Computed values

When the (0001) facet of platinum gold antimonide Pt$_{3}$AuSb$_{8}$ in R-3 (3.8 Å film) is calculated with GGA-PBEsol (remark: doubtful), the electronic density of states near the Fermi level (within about 0.2 eV) is 0.453 states/eV per atom.